DFT results

According to rev-vdW-DF2, the reaction CH4* → CH3* + H* on Ru(0001) precovered with 13.8 CH per nm² (1.02 nm² cell) (remark: this method missed its lab check on clean surfaces' barriers) has a forward activation barrier from the adsorbed reactant of 1.81 eV, an ETS − E(separately adsorbed products) of 0.24 eV, a saddle-point energy with respect to the gaseous reactant of 1.67 eV and an ETS(covered) − ETS(clean), both relative to the gas phase of 1.15 eV.
According to rev-vdW-DF2, the transition state for diffusion of B into the Al-terminated θ-CuAl2(001) surface (1.4 B/nm², most stable subsurface site at depth ≤ 2.15 Å ↔ most stable site at depth 2.15–4.3 Å) has a lower transverse-mode frequency of boron in the rigid-lattice approximation of 401 cm^-1 and an upper transverse-mode frequency of boron in the rigid-lattice approximation of 604 cm^-1.